compound  symmetry  system  functional  remark  top zone-centre optical mode [cm⁻¹]
L10 AuCu  #123  P = 9 GPa  PET-OMAD-S (machine-learned potential)  without LO-TO splitting  227
HgZn2SSe2  #119  -  PBEsol  without LO-TO splitting  279
TiWRuC (titanium tungsten ruthenium carbide)  #187  -  PET-MAD-S 1.6 (machine-learned potential)  without LO-TO splitting  667
marcasite-type iron diselenide  -  -  PBEsol  without LO-TO splitting  327
MgPbSe2  R-3m  -  PBEsol  without LO-TO splitting  217
LuNi2Ge2 (lutetium nickel germanide)  #139  -  PBEsol  without LO-TO splitting  274
InAl2P2As  #119  -  SCAN  without LO-TO splitting  432
Al2PSb  P3m1  -  PET-OMAD-S (machine-learned potential)  without LO-TO splitting  399